First-principles data

Q: What does r2SCAN give for the Ba-F pair (Ba_Hf–F_O) in monoclinic hafnia (on the O site with 3 Hf neighbours at a mean 2.08 Å, net spin 1 μB at charge 0 and 0 μB at charge -1) (remark: one charge is never the lowest (negative U))?
A: The mass-weighted lattice relaxation ΔQ between the 0 and -1 charge states is 4.91 amu^½ Å and the largest shift in atomic position between the relaxed 0 and -1 charge states is 0.29 Å.